Computed values

1. LiOsO3 [R-3c], (11-20) surface, 7.6 Å film: DFT-r2SCAN WF 5.24 eV
2. Pd1 Te2 [Pa-3, No. 205], (001)-oriented surface, film thickness 10.2 Å: DFT-r2SCAN WF 4.65 eV
3. H1 Li4 N1, film, in (001) orientation,, thickness of about 10 Å, with substitution of the outermost Li by Na: DFT-PBEsol WF 2.40 eV
4. Ag1 Cu6 [C2/m, No. 12], (001)-oriented surface, film thickness 17.2 Å: DFT-PBEsol WF 4.43 eV
5. Pd1 Se1 [P6_3/mmc, No. 194], (11-20)-oriented surface, film thickness 3.9 Å: MS2 WF 4.80 eV
6. Fe2 O3 [R-3c, No. 167], (0001)-oriented surface, film thickness 8.8 Å: DFT-PBEsol WF 3.80 eV [experiment: Fe2 O3 (α, R-3c): work function = 5.4 eV (single crystal, (0001) face, polished and annealed)]
7. Hg1 Pd2 Pt1 [C2/m, No. 12], (010)-oriented surface, film thickness 8.7 Å: vdW-DF-C09 WF 4.58 eV
8. orthorhombic Ca2Sn, (001)-oriented surface, film thickness 4.8 Å: rev-vdW-DF2 WF 2.36 eV
9. Ti2CN [R-3m], (10-10) surface, 5.2 Å film: DFT-PBEsol WF 3.99 eV
10. Al1 Ni2 Y2 [Immm, No. 71], (100)-oriented surface, film thickness 8.3 Å: DFT-PBEsol WF 3.63 eV
11. Au1 Cu1 In1 [Cmcm, No. 63], (001)-oriented surface, film thickness 11.3 Å: PBE+D3(BJ) WF 4.54 eV
12. FeSi-type OsSi, (001)-oriented surface, film thickness 11.9 Å: DFT-r2SCAN WF 4.90 eV